Simulation summary

Formula	Space group	System	Method	Remark	Result
2H-WSe2	P63/mmc	Ge on W's site	hybrid DFT (HSE06)	a lower state may be missing; a charge may not be stable	charge-state transition level (+1/0) referenced to the VBM 0.16 eV; charge-state transition level (+1/0) under the CBM 1.35 eV; charge-state transition level (0/-1) referenced to the VBM 0.39 eV; charge-state transition level (0/-1) under the CBM 1.12 eV
amorphous indium gallium zinc oxide with an atomic ratio of In:Ga:Zn = 2:3:1	-	Ga atom (with a share of the trapped electrons; neighbours O at 1.82, 1.91 and 1.92 Å; nearest metal In at 2.69 Å; 1.37 Å from the defect) at an O vacancy (charge 0; the missing O was bonded to 1 In, 1 Ga and 1 Zn; nearest metals Ga at 1.4 Å, Zn at 2.0 Å, In at 2.0 Å, In at 3.3 Å and Zn at 3.4 Å)	r²SCAN ΔSCF	not checked against measurements; a learned potential made the glass	Ga 2p XPS binding energy shift vs. the mean over Ga atoms in the defect-free film -0.19 eV
the first intermediate in the aqueous cleavage of the Si-C bond of SiF3-CH3 (a cluster model of a low-k organosilicate) by F⁻	-	1 further explicit water, etchant at 1 mol/L, associative path; at this point: adduct	B3LYP-D4/C-PCM	-	r(Si–C_leaving) 1.862 Å
H-for-O substitution at the (010)-plane 180° ferroelectric domain wall in o-phase (Pca2_1) HfO2	-	tetragonal motif maintained across the boundary, polar layers not offset, defect with charge +1 at (0.25, 0.75, 0.25) in the paraelectric parent cell, O site in 3-fold coordination, 53 Å² of boundary per defect, boundary motion via O ions shifting inside their own cation tetrahedra	PBEsol on r²SCAN+rVV10 geometries	not checked against measurements	domain-wall propagation barrier in the absence of the defect, at equal wall area 0.234 eV
α-cristobalite SiO2(101) with 4.9 single silanols per nm²	-	reaction O-H* + InMe3 → O-InMe2* + CH4 (first ligand exchange), 1.63 nm² cell	transition-state theory on RPBE//r²SCAN+rVV10	r2SCAN+rVV10 missed its lab check on barriers	base-10 logarithm of the per-site rate (s⁻¹, per free site) of barrier crossing from the gas at 1 Torr and 100 °C -9.3; base-10 logarithm of the per-site rate (s⁻¹, per free site) of barrier crossing from the gas at 1 Torr and 200 °C -7.4; base-10 logarithm of the per-site rate (s⁻¹, per free site) of barrier crossing from the gas at 1 Torr and 300 °C -6.1; base-10 logarithm of the per-site rate (s⁻¹, per free site) of barrier crossing from the gas at 1 Torr and 400 °C -5.2
alpha-Al2O3	-	point defect Mg_{Al}, q = +1, S = 1, approximate C1 symmetry	r²SCAN on HSE06 geometries	-	total spin population on the Al atoms -0.04 electrons; total spin population on the Mg atoms 0.01 electrons; total spin population on the O atoms 2.03 electrons
dissociation of adsorbed CCCC into 2 adsorbed C2 on the Al/Sc-terminated Al3Sc(111) surface	-	-	harmonic transition-state theory on r²SCAN+rVV10//rev-vdW-DF2	the same calculation in rev-vdW-DF2 missed its lab check on barriers; the surface itself rearranges	log10 k_b (s⁻¹ per site, unit coverages) at 300 °C -0.5
MFM capacitor of tetragonal (P4mm) BaTiO3 (001) with its TiC(001) top and bottom electrodes shorted	-	16 cation planes thick, ending in TiO2 below and BaO above, rock-salt TiC strained to fit the film, abrupt single-domain model, polarized away from the top interface	PBEsol on r²SCAN+rVV10 geometries	the same calculation in HSE06 missed its lab check; the electrode is strained by up to 8.2%; sensitive to the k-mesh; carriers spilled into the film in r2SCAN+rVV10, so barriers and fields reflect a pinned band edge, not the interface	electron barrier Φ_e at the interface with negative bound polarization charge -0.17 eV; electron barrier height for polarization directed toward the interface -0.16 eV; hole barrier Φ_h at the interface with negative bound polarization charge 2.00 eV; hole injection barrier at the electrode to which the polarization points 1.98 eV
H-terminated Si0.5Ge0.5(100)-(2×1) with one H per dimer atom	-	etch step (*Ge)2(*GeH)Si(OH) + H2O(g) → (*Ge)2Si(OH)2 + *GeH2 (H2O breaking the Si-Ge dimer bond), cleavage of the 2.46 Å bond of the Si initially coordinated by O at 1.66 Å and Ge at 2.39, 2.39 and 2.46 Å, cell area 1.22 nm²	HSE06-D3(BJ)//r²SCAN+rVV10	its k-points omit Γ, so the gap may be too wide; one random arrangement of the alloy	computed gap between the highest occupied and lowest unoccupied levels of the thin slab before reaction, including surface states 2.03 eV; vacuum-referenced highest occupied eigenvalue of the slab prior to the step -5.14 eV; lowest unoccupied orbital energy of the initial slab on the absolute vacuum scale -3.10 eV; computed band gap of the thin slab at the transition state, including surface states 2.05 eV; computed post-reaction thin-slab bandgap (products adsorbed, surface states included) 2.07 eV
heavily doped SiGe (F-43m) with 1.56% substitution of Ge by Tl ([Tl] = 3.7×10²⁰ cm⁻³)	-	chemically ordered alloy, periodic neutral impurities, r2SCAN lattice of the undoped host, spin-orbit coupling neglected	LAK on r²SCAN geometries	not checked against measurements	VBM position above E_F in the charged, jellium-compensated undoped cell with the same hole count 0.187 eV
clean Ru(0001)	-	full inhibitor layer of butylamine (bound by BuNH2 → C4H10N* + ½ H2), surface cell area 1.57 nm², 2.5 molecules nm⁻²	RPBE//r²SCAN+rVV10	r2SCAN+rVV10 missed its lab check on layers' densities and losses	reaction energy per molecule, averaged over the layer 0.70 eV; ΔE_r of re-attaching the weakest-held molecule 1.10 eV
(Zn, Ta) co-doped anatase TiO2 (1 Zn_Ti + 2 Ta_Ti in 8 f.u.)	-	stress-free, lowest-energy arrangement identified	r²SCAN+rVV10	this method missed its lab check; these methods wrongly put other TiO2 phases below rutile	E − E_rutile 31.0 meV per formula unit
aqueous cleavage of the Si-O bond of Si(OSiH3)2(OH)-OSiH3 (a cluster model of SiO2) by water (helped by acetic acid)	-	explicit solvation by 3 further H2O, 1 mol dm⁻³ etchant, by an associative mechanism	ωB97M-V/C-PCM//B3LYP-D4	this method missed its lab check	ΔG_RC relative to isolated reactants (T = 25 °C) 21.9 kJ/mol; free energy of the Si–O bond-forming transition state TS1 relative to the isolated reactants at 25 °C 62.9 kJ/mol; ΔG(separated reactants → intermediate adduct) at 25 °C 57.0 kJ/mol; free energy of the second transition state (Si–O bond breaking and 2 hydrogen transfers) with respect to the isolated reactants at 25 °C 90.3 kJ/mol; G(product complex) − G(separated reactants) at 25 °C 36.7 kJ/mol
clean W(110)	-	tetrakis(tert-butoxo)hafnium adsorbed on a full inhibitor layer of butanal (bound by butanal → C4H7O* + ½ H2; 4.0 per nm²), less one molecule per cell,, surface cell area 1.48 nm²	r²SCAN+rVV10	-	nearest-neighbor distance from the molecule's H to surface W 2.75 Å; elevation of the precursor's Hf above the highest non-hydrogen atom of the undisturbed layer 2.5 Å; Q_Bader(adsorbate) 0.01 e
monoclinic HfO2	-	point defect P_{Hf}, total spin moment of 0 μB in the +1 charge state and 1 μB in the 0 charge state, with a metastable structure in the 0 charge state	DD-r²SCAN	one charge is never the lowest (negative U); such values missed their lab check	relaxation energy in charge state +1, from the equilibrium geometry of charge state 0 1.37 eV; S (q = +1, from the q = 0 geometry) 44; effective phonon frequency ħΩ for charge state +1 in the +1/0 configuration coordinate diagram 27 meV; effective phonon frequency ħΩ for charge state 0 in the +1/0 configuration coordinate diagram 26 meV
the reaction Al(C2H5)F2* → Al(C2H5)F* + F* on Al/Rh-terminated RhAl(110)	-	-	optB88-vdW//rev-vdW-DF2	the same calculation in rev-vdW-DF2 missed its lab check	forward activation barrier from the adsorbed reactant 0.65 eV; transition-state energy relative to the gas-phase reactant -1.38 eV